First-principles data

With HSE12s+SOC, we obtain for the CuGeTa(001) surface (Pnma, orthorhombic) (3.7 Å thick film) a density of states within about 0.2 eV of the Fermi level of 0.558 states/eV per atom. With GGA-PBEsol, we obtain for the AuC2InTi4(11-20) surface (P-6m2, hexagonal) (6.1 Å thick film) a density of states within about 0.2 eV of the Fermi level of 0.678 states/eV per atom. Calculations on the (11-20) surface of NbRuGe (P-6m2) (4.2 Å film) with HSE12 (remark: doubtful) yield a density of states within about 0.2 eV of the Fermi level of 0.604 states/eV per atom. With LDA, we obtain for the CoMnRhZn(110) surface (F-43m, cubic) (6.1 Å thick film) a density of states within about 0.2 eV of the Fermi level of 1.154 states/eV per atom, a spin polarisation near the Fermi level of 36.38 % and a largest spin moment on one atom of 3.289 μB. Calculations on the Mg2Tl(10-10) surface (P-62m, hexagonal) (14.1 Å thick film) with LDA (remark: doubtful) yield a density of states within about 0.2 eV of the Fermi level of 0.349 states/eV per atom. Calculations on the Ta2W3(101) surface (P4/mmm, tetragonal) (12.5 Å thick film) with optB88-vdW yield a density of states within about 0.2 eV of the Fermi level of 0.787 states/eV per atom. With HSE, we obtain for the Pt2Si2Zn(110) surface (C2/m, monoclinic) (12.4 Å thick film) a density of states within about 0.2 eV of the Fermi level of 0.195 states/eV per atom. With rVV10, we obtain for the P5Sb(001) surface (P21/m, monoclinic) (16.3 Å thick film) a density of states within about 0.2 eV of the Fermi level of 0.071 states/eV per atom. With optB88-vdW, we obtain for the AsAuSn(11-20) surface (P3m1, trigonal) (9.8 Å thick film) a density of states within about 0.2 eV of the Fermi level of 0.565 states/eV per atom. Calculations on NbSi4Ti (F222, orthorhombic) with rev-vdW-DF2 yield a density of states within about 0.2 eV of the Fermi level of 0.261 states/eV per atom. Calculations on the (100) surface of CuZn2Al (Pmmn) (4.3 Å film) with HSE yield a density of states within about 0.2 eV of the Fermi level of 0.313 states/eV per atom. With r²SCAN+D3(BJ)-ATM+SOC, we obtain for the (110) surface of TaCu5 (P4/mmm) (7.7 Å film) a density of states within about 0.2 eV of the Fermi level of 0.590 states/eV per atom. With optB86b-vdW, we obtain for Ir4PdSc5 (P4/mmm, tetragonal) (remark: doubtful) a density of states within about 0.2 eV of the Fermi level of 0.289 states/eV per atom. With MS0, we obtain for the Ga2PdSc3(101) surface (P4/mmm, tetragonal) (12.6 Å thick film) a density of states within about 0.2 eV of the Fermi level of 0.604 states/eV per atom. With GGA-PBEsol, we obtain for the ordered Hf0.5Ti1.5CN(11-20) surface (R3m, rhombohedral) (7.7 Å thick film) a density of states within about 0.2 eV of the Fermi level of 0.349 states/eV per atom. With GGA-PBEsol, we obtain for a (111)-cut slab of Sn3Y (t ≈ 11 Å, outermost Sn atoms replaced with Pb) (remark: doubtful) a density of states within about 0.2 eV of the Fermi level of 0.612 states/eV per atom. Calculations on GaIrO6Sr (P312, trigonal) with GGA-PBEsol yield a density of states within about 0.2 eV of the Fermi level of 0.686 states/eV per atom, a shear modulus (Hill average) of 38.96 GPa, a Young's modulus (Hill average) of 103.2 GPa, an elastic constant C11 of 194.3 GPa, an elastic constant C12 of 103.8 GPa and an elastic constant C13 of 61.36 GPa. Calculations on the CIn2Ni6(111) surface (Fm-3m, cubic) (4.3 Å thick film) with GGA-PBEsol yield a density of states within about 0.2 eV of the Fermi level of 0.489 states/eV per atom. With WC, we obtain for the Ge3LaPt(100) surface (I4mm, tetragonal) (4.5 Å thick film) a density of states within about 0.2 eV of the Fermi level of 0.482 states/eV per atom. With HISS, we obtain for the Ca2Cu2Sn(100) surface (C2/c, monoclinic) (14.1 Å thick film) a density of states within about 0.2 eV of the Fermi level of 0.353 states/eV per atom. With GGA-PBEsol, we obtain for a (001)-cut slab of GeLa4Sb (film thickness ~9 Å, plane indexed on the ordered lattice, P replacing the outermost Sb atoms) (remark: doubtful) a density of states within about 0.2 eV of the Fermi level of 1.605 states/eV per atom. With HSE, we obtain for a (001) film of Zr3NbBi (about 11 Å thick (on the ordered crystal's own axes), with Sn for the outermost Bi) a density of states within about 0.2 eV of the Fermi level of 1.055 states/eV per atom. Calculations on Ti4Fe5Ga (P4/mmm) with HSE yield a density of states within about 0.2 eV of the Fermi level of 0.198 states/eV per atom. With HSE, we obtain for Ca2AuGa (Amm2) a density of states within about 0.2 eV of the Fermi level of 0.668 states/eV per atom and a mean Fermi velocity of 5.283 10⁵ m/s.